Al (space group Fm-3m) (in tension along [221], other stresses relaxed) was studied in r²SCAN, where its separation of the neighboring aluminum atoms pulled apart most under tensile loading to 12.5% strain equals 3.182 angstrom and its separation of the neighboring aluminum atoms pulled apart most under tensile loading to 15% strain equals 3.268 angstrom.